MoO2Cl2 adsorbate on a bare (001)-oriented slab of β-Mo2N-structured tetragonal W2N, molecular adsorption, coverage 0.68 nm⁻² by vdW-DF2 (remark: the surface is metastable, as it has a lower form) → shortest O-W bond length between adsorbate and surface 1.98 Å